Calculated properties

Y2IrIn8 (No. 123) / r2SCAN / C_abs/V of a small sphere in water (400–700 nm) 14 μm²/μm³ / C_abs/V of a small sphere in water (700–1350 nm) 4.2 μm²/μm³
Ni2CuGa (No. 59) / r2SCAN / C_abs/V of a small sphere in water (400–700 nm) 22 μm²/μm³ / C_abs/V of a small sphere in water (700–1350 nm) 5.7 μm²/μm³
Mg2PdZnGa (No. 11) / r2SCAN / C_abs/V of a small sphere in water (400–700 nm) 14 μm²/μm³ / C_abs/V of a small sphere in water (700–1350 nm) 3.4 μm²/μm³
In3Se2 (No. 43) / r2SCAN+rVV10 / C_abs/V of a small sphere in water (400–700 nm) 12 μm²/μm³ / C_abs/V of a small sphere in water (700–1350 nm) 3.7 μm²/μm³
Ni3Bi2Se2 (No. 12) / r2SCAN / C_abs/V of a small sphere in water (400–700 nm) 16 μm²/μm³ / C_abs/V of a small sphere in water (700–1350 nm) 5.3 μm²/μm³
LaPtCuGa2 (P4/nmm) / r2SCAN / C_abs/V of a small sphere in water (400–700 nm) 25 μm²/μm³ / C_abs/V of a small sphere in water (700–1350 nm) 5.3 μm²/μm³
SrRh6Sn3Sb (P-6m2) / r2SCAN / C_abs/V of a small sphere in water (400–700 nm) 18 μm²/μm³ / C_abs/V of a small sphere in water (700–1350 nm) 4.9 μm²/μm³
Sc6RuIn5 (Cmmm) / r2SCAN / C_abs/V of a small sphere in water (400–700 nm) 14 μm²/μm³ / C_abs/V of a small sphere in water (700–1350 nm) 4.2 μm²/μm³
La2ScSn (P4/mmm) / r2SCAN / C_abs/V of a small sphere in water (400–700 nm) 18 μm²/μm³ / C_abs/V of a small sphere in water (700–1350 nm) 5.7 μm²/μm³
SrCu4P3 (No. 123) / r2SCAN / C_abs/V of a small sphere in water (400–700 nm) 9.3 μm²/μm³ / C_abs/V of a small sphere in water (700–1350 nm) 13 μm²/μm³
Sc2GeP (No. 63) / r2SCAN / C_abs/V of a small sphere in water (400–700 nm) 12 μm²/μm³ / C_abs/V of a small sphere in water (700–1350 nm) 6.0 μm²/μm³
Ca2PdAl12 (No. 125) / r2SCAN / C_abs/V of a small sphere in water (400–700 nm) 9.4 μm²/μm³ / C_abs/V of a small sphere in water (700–1350 nm) 4.3 μm²/μm³
Ca2LaScSe4 (No. 10) / r2SCAN+rVV10 / C_abs/V of a small sphere in water (400–700 nm) 9.2 μm²/μm³ / C_abs/V of a small sphere in water (700–1350 nm) 26 μm²/μm³
ScZr2P (No. 63) / r2SCAN / C_abs/V of a small sphere in water (400–700 nm) 15 μm²/μm³ / C_abs/V of a small sphere in water (700–1350 nm) 4.1 μm²/μm³
NiRhGe (No. 62) / r2SCAN / C_abs/V of a small sphere in water (400–700 nm) 14 μm²/μm³ / C_abs/V of a small sphere in water (700–1350 nm) 4.8 μm²/μm³
Ni3PdAl4 (No. 123) / r2SCAN / C_abs/V of a small sphere in water (400–700 nm) 20 μm²/μm³ / C_abs/V of a small sphere in water (700–1350 nm) 8.6 μm²/μm³